Calculated properties

Q: What does optB88-vdW give for Ti2V3Fe (R-3m)?
A: The density of states within about 0.2 eV of the Fermi energy is 0.938 states/eV per atom.

Task: estimate the r²SCAN result for Cu2HgGeSe2Te2 (C2, monoclinic).
Answer: mass density 6.510 g/cm³, average nearest-neighbour interatomic distance 2.494 Å, lattice constant a 8.464 Å, lattice constant b 11.56 Å, unit-cell parameter c 8.484 Å and interaxial angle β in the conventional cell 90.25 deg

Task: estimate the r²SCAN result for K4OBr2 (I4/mmm) (remark: doubtful).
Answer: reciprocal of the direction-averaged inverse hole effective mass 1.597 m_e

Task: estimate the r²SCAN result for Pd4PtSe (C2/m).
Answer: volume per atom 15.4 Å^3/atom

Task: estimate the GFN1-xTB (tight binding) result for Ge3Si2C (Cm, monoclinic) (-1% (001) biaxial strain).
Answer: volume per atom 18.6 Å^3/atom

Task: estimate the PBEsol result for GdYO4 (Cm, monoclinic) (at the lattice parameters of LuYO4) (remark: doubtful).
Answer: conduction-band effective mass 3.05 m_e

Task: estimate the r²SCAN result for RuPt2AgIr4 (R-3m) (on the lattice of RuPt2AgCu4).
Answer: average nearest-neighbour interatomic distance 2.580 Å and ⟨d⟩ from the Ir site to its 8 NNs 2.598 Å

Task: estimate the HISS result for Re3Si (Fm-3m).
Answer: density of states within about 0.2 eV of the Fermi energy 0.384 states/eV per atom, average band velocity magnitude at E_F 5.146 10⁵ m/s, shear modulus (VRH average) 81.97 GPa, Young's modulus (Voigt–Reuss–Hill average) 229.1 GPa, single-crystal elastic constant C11 478.6 GPa and single-crystal elastic constant C12 320.3 GPa

Task: estimate the PBEsol result for CuAu-ordered copper thiogallate (P-4m2, tetragonal).
Answer: single-crystal elastic constant C13 74.24 GPa, single-crystal elastic constant C33 118.9 GPa, single-crystal elastic constant C44 49.59 GPa, Voigt-Reuss-Hill Poisson ratio ν_VRH 0.324, longitudinal acoustic velocity (polycrystalline average) 5.573 km/s and transverse elastic wave velocity in the polycrystal 2.846 km/s

Q: What does DD-r2SCANH give for C28H32CdO9 (C2)?
A: The calculated E_g (direct) is 5.422 eV.

Task: estimate the SG4 result for KCuBi2O2S2 (P-4m2).
Answer: reciprocal of the direction-averaged inverse hole effective mass 0.940 m_e

Q: What does SevenNet-0 (machine-learned potential) give for Ag4IrCu3 (C2/m, monoclinic) (remark: without LO-TO splitting)?
A: The top zone-centre optical mode is 224 1/cm.

Task: estimate the PET-OMat-S (machine-learned potential) result for gallium orthovanadate (Cmmm, orthorhombic).
Answer: bulk modulus B 173 GPa

Q: What does HSE06 give for Ta2WSi3C6 (P3m1, trigonal)?
A: The density of states within about 0.4 eV of the Fermi energy is 0.175 states/eV per atom.

Task: estimate the MS0 result for CrAu4 (C2/m, monoclinic).
Answer: magnetic moment per atom 0.00 Bohr magnetons per atom

Task: estimate the PBEsol result for Au7Ni (I4/mmm, tetragonal).
Answer: bulk modulus B 180 GPa